PBEsol, with HSE06's band energies predicts that rhombohedral GeTe (carriers: holes) has a thermopower magnitude at a hole density of 10¹⁸ cm⁻³ from the same model of 420 μV/K and a hole DOS effective mass from the HSE06 band structure of 0.92 m₀.